Simulation summary

When the reaction Al(N(CH3)2)(CH3)2* → Al(CH3)2* + N(CH3)2* on Mo(110) is calculated with RPBE//rev-vdW-DF2 (remark: this method puts whole depositions too far uphill), the reaction energy (each species adsorbed separately) is -0.15 eV. We ran LAK with a full core hole on r²SCAN geometries on an O atom (neighbours Zn at 1.94 Å (which has 4 O), In at 2.05 Å (5 O), In at 2.06 Å (5 O)) in amorphous InGaZnO₄ generated with a cooling rate of 270 K/ps (defect-free, melt-quenched sample 2, broadened by 1 eV, energy scale aligned to the experimental peak of ZnO) (remark: not checked against measurements; a learned potential made the glass) and found that its peak cross-section of the O K-edge absorption (1st of 4 peaks) is 0.71 Mb, its peak cross-section of the O K-edge absorption (2nd of 4 peaks) is 0.80 Mb, its peak cross-section of the O K-edge absorption (3rd of 4 peaks) is 0.48 Mb and its peak cross-section of the O K-edge absorption (4th of 4 peaks) is 0.43 Mb. We ran r²SCAN+rVV10 on the reaction Hf-O-H* + SiMe3(NMe2) → Hf-O-SiMe3* + HNMe2 (next cycle's ligand exchange; following O-H* + HfCl4 → O-HfCl3* + HCl and then O-HfCl3* + H2O → O-HfCl2(OH)* + HCl and then O-HfCl2(OH)* + H2O → O-HfCl(OH)2* + HCl and then O-HfCl(OH)2* + H2O → O-Hf(OH)3* + HCl; the grafted Hf is bonded to one O and one OH of the surface) on hydroxylated α-cristobalite SiO₂(101) with 4.9 single silanols per nm² (1.63 nm² surface cell) and found that its Bader charge of the reacting O atom at the transition state is -1.25 e, its Bader charge of the reacting H atom at the transition state is 0.48 e, its Bader charge of the reacting Si atom at the transition state is 2.97 e and its Bader charge of the reacting N atom at the transition state is -1.34 e. When the reaction Ta(N(CH3)2)5(g) + 4 [Al(CH3)2Cl]2(g) + 2 H2(g) → Al3Ta(s) + Al(CH3)3(g) + 4 Al(CH3)Cl2(g) + 5 CH3NCH2(g) + 9 CH4(g) is calculated with r²SCAN+rVV10//rev-vdW-DF2 (remark: this method missed its lab check, putting depositions too far uphill), the electronic reaction energy is 6.29 eV, the reaction free energy with each gas at 1 bar (200 °C) is -2.38 eV, the reaction free energy with each gas at 1 bar (300 °C) is -4.08 eV and the reaction free energy with each gas at 1 bar (400 °C) is -5.76 eV. When Cr on Hf's site in monoclinic HfO2 (space group P21/c) (charge 0, spin 1, about C1 symmetry, nucleus: O with 1 Cr at 1.89 Å and 2 Hf at 2.06 Å, 1.89 Å from the atom with the most spin) is calculated with HSE, the principal ¹⁷O hyperfine value (smallest in size) is -0.61 MHz, the principal ¹⁷O hyperfine value (middle in size) is -4.85 MHz, the principal ¹⁷O hyperfine value (largest in size) is 9.37 MHz and the core-polarization part of the isotropic ¹⁷O hyperfine coupling is 0.31 MHz. When cobalt at the (101̄1)[12̄10] symmetric tilt grain boundary in hcp ruthenium (Γ = 1/0.66 atoms/nm²) is calculated with r²SCAN (remark: only its sign was checked against measurements), the Rice-Wang change in the work of separation per solute atom (negative if embrittling) (solute at its most stable site on either fracture surface) is -0.15 eV and the change in the work of separation per area (solute at its most stable site on either fracture surface) is -0.04 J/m². When a freestanding ZrO₂ membrane with (110) faces and 6 cation layers, derived from the tetragonal P42/nmc polymorph (hkl in the 3.6 × 3.6 × 5.2 Å cell setting, 1 NH₃/26 Å² adsorbed on each face) is calculated with one-shot HSE06 on r²SCAN+rVV10 orbitals and geometries (remark: not checked against measurements; it may have no barrier to the lower form; only metastable), the surface energy (mean of both faces, relative to the crystal and free NH3 at 0 K) is 1.23 J/m2, the energy relative to the bulk monoclinic (P21/c) phase and free NH3 at 0 K is 435.1 meV per cation and the energy change from the bare film (per NH3 taken up, negative if favorable) is -0.916 eV. We ran scalar-relativistic r²SCAN on the Kr + I system (two neutral atoms in free space) (lowest-energy spin-unrestricted solution found) and found that its net number of unpaired spins (1.3 Å apart) is 1, its net number of unpaired spins (1.4 Å apart) is 1, its net number of unpaired spins (1.5 Å apart) is 1, its net number of unpaired spins (1.6 Å apart) is 1, its net number of unpaired spins (1.8 Å apart) is 1 and its net number of unpaired spins (2 Å apart) is 1. When the gas-phase reaction TiCp(NMe2)3 + NH3 → Ti(NH2)(NMe2)3 + CpH is calculated with ωB97M-V//PBE0-D3(BJ) (remark: not checked against measurements), the reaction enthalpy at 298 K is 64.1 kJ/mol, the Gibbs energy of reaction at 298 K and 1 bar is 47 kJ/mol, the Gibbs energy of reaction at 500 K and 1 bar is 35 kJ/mol and the Gibbs energy of reaction at 700 K and 1 bar is 24 kJ/mol. We ran HSE06-D3//r²SCAN+rVV10 on AlMe2(OiPr) adsorbed on Si0.5Ge0.5(100)-(2×1), with one Cl on each dimer atom (coverage 0.82 per nm², reacted: split into AlC4H10OCl (with Cl from the surface, unbound) and CH3 (on Ge), 1 Al-C bond opened) (remark: not checked against measurements; one random arrangement of the alloy; counts from the monomer, though the vapour can be largely dimers; other products may be lower) and found that its reactive adsorption energy from the gas (negative if exothermic) is -1.59 eV. When AlB2-type YB2 (space group P6/mmm) (r2SCAN structure) is calculated with r²SCAN, the ballistic conductance per area (across the (0001) plane) is 0.532 ×10¹⁵ S/m², the ballistic conductance per area (across the (10-10) plane) is 0.649 ×10¹⁵ S/m², the ballistic conductance per area (across the (11-20) plane) is 0.645 ×10¹⁵ S/m² and the ballistic conductance per area (across the (10-11) plane) is 0.616 ×10¹⁵ S/m². We ran G0W0 from r²SCAN + r²SCAN+rVV10 relaxation energies on Zr on W's site in 2H-WS2 (space group P63/mmc) (remark: less sure for a partly filled d or f shell; not converged with the cell's size; not checked against measurements) and found that its transition level above valence band (-1/-2) is 0.81 eV. We ran r²SCAN+rVV10 on the etch step (*Si)(*SiH)SiF2 + HF(g) + NH3(g) → (*SiH)SiF3 + *SiH + NH3(g) (HF breaking the Si-Si back bond, with NH3 as the proton's relay; once the site has reacted with 1 HF) on (110)-oriented silicon in which every top surface atom carries one H atom (1.25 nm² surface cell) (remark: not checked against measurements) and found that its co-adsorption energy of both molecules before reaction (negative if bound) is -1.02 eV, its reaction energy (from the separated reactants to the separated products) is -1.99 eV, its reaction energy (from the separated reactants to the adsorbed products, before desorption) is -2.28 eV and its desorption energy of the gaseous product is 0.30 eV. When the gas-phase reaction Si(NH2)3(NMe2) → Si(NH2)3 + NMe2 is calculated with PBE0-D3(BJ) (remark: not checked against measurements), the bond dissociation enthalpy at 298 K is 392.6 kJ/mol and the reaction entropy at 298 K and 1 bar is 206 J/(mol K). When the hydrogen–hydrogen complex (Hᵢ–Hᵢ) in sapphire (Al₂O₃) (charge +2, C1 symmetry, local vibrational mode: the 3rd highest of 6, a bend or wag of H across its bond to O) is calculated with r²SCAN, the isotope shift of the harmonic wavenumber (D in place of H at both of the defect's H) is -336.3 cm-1, the harmonic H/D wavenumber ratio (D in place of H at both of the defect's H) is 1.358 and the isotope shift of the harmonic wavenumber (¹⁸O in place of ¹⁶O at an O 0.99 Å from the defect's H) is -2.1 cm-1.